DFT results

[DD-PBE0 on HSE06 geometries] wurtzite aluminum nitride [P63mc, hexagonal], palladium-on-aluminum substitution, charge -1, spin 1, about Cs symmetry, nucleus: Al with 4 N at 1.84 to 1.90 Å, 3.17 Å from the atom with the most spin, mean of 2 alike (remark: the isotropic part lacks core polarization): ²⁷Al isotropic hyperfine coupling constant = -5.12 MHz, axial part b of the aluminum-27 hyperfine interaction (A∥ = A_iso + 2b) = 0.37 MHz
[r2SCAN on HSE06 geometries] α-alumina [R-3c, rhombohedral], calcium-on-aluminum substitution next to a carbon-on-aluminum substitution, charge -3, spin 1/2, about C1 symmetry, nucleus: Al with 3 O at 1.77 to 1.86 Å and 1 C at 2.04 Å, 2.04 Å from the atom with the most spin (remark: the isotropic part lacks core polarization): ²⁷Al isotropic hyperfine coupling constant = 18.2 MHz, axial part b of the aluminum-27 hyperfine interaction (A∥ = A_iso + 2b) = 3.36 MHz
[DFT-HSE06] hafnon (hafnium silicate), hydrogen interstitial next to an aluminum-on-silicon substitution, charge +1, spin 1/2, about C1 symmetry, nucleus: Al with 4 O at 1.68 to 1.81 Å, part of the defect, 1.81 Å from the atom with the most spin (remark: the isotropic part lacks core polarization): ²⁷Al isotropic hyperfine coupling constant = -20.7 MHz, axial part b of the aluminum-27 hyperfine interaction (A∥ = A_iso + 2b) = 1.47 MHz
[r2SCAN on HSE06 geometries] ordered Hf0.5Zr0.5O2 [Pc, monoclinic], silicon-on-hafnium substitution next to an aluminum-on-hafnium substitution, polar orthorhombic phase, Hf and Zr in alternate (001) planes, charge 0, spin 1/2, about C1 symmetry, nucleus: Al with 6 O at 1.83 to 2.08 Å, part of the defect, 1.83 Å from the atom with the most spin (remark: a lower, rearranged state exists; the isotropic part lacks core polarization): ²⁷Al isotropic hyperfine coupling constant = -27.2 MHz, axial part b of the aluminum-27 hyperfine interaction (A∥ = A_iso + 2b) = 1.24 MHz
[PBEsol on HSE06 geometries] monoclinic ZrO2 [P21/c], Al on Zr's site next to interstitial F, charge -1, spin 1/2, about C1 symmetry, nucleus: Al with 5 O at 1.83 to 2.14 Å, part of the defect, 3.62 Å from the atom with the most spin (remark: this charge is never the stable one; the isotropic part lacks core polarization): ²⁷Al isotropic hyperfine coupling constant = -0.29 MHz, axial part b of the aluminum-27 hyperfine interaction (A∥ = A_iso + 2b) = 0.28 MHz
[PBEsol on HSE06 geometries] rutile SnO2 [P42/mnm], Al on Sn's site next to N on O's site, charge -1, spin 1/2, about C2v symmetry, nucleus: Al with 5 O at 1.92 to 1.97 Å and 1 N at 2.03 Å, part of the defect, 2.03 Å from the atom with the most spin (remark: the isotropic part lacks core polarization): ²⁷Al isotropic hyperfine coupling constant = -21.9 MHz, axial part b of the aluminum-27 hyperfine interaction (A∥ = A_iso + 2b) = 0.65 MHz
[DD-PBE0 on HSE06 geometries] cubic Y2O3 [Ia-3], Al on Y's site next to Si on Y's site, charge 0, spin 1/2, on the Y site with 6 O at a mean 2.28 Å and the Y site with 6 O at a mean 2.28 Å, about C1 symmetry, nucleus: Al with 5 O at 1.84 to 2.08 Å, part of the defect, 5.55 Å from the atom with the most spin (remark: this charge is never the stable one; the isotropic part lacks core polarization): ²⁷Al isotropic hyperfine coupling constant = 1.64 MHz, axial part b of the aluminum-27 hyperfine interaction (A∥ = A_iso + 2b) = 0.07 MHz